- Y₆MoSb₂ (P-62m, #189): r2SCAN+rVV10 bulk modulus 62 GPa
- Mg₄ScNb₃N₈ (R-3m, #166): r²SCAN volume 10.5 Å³ per atom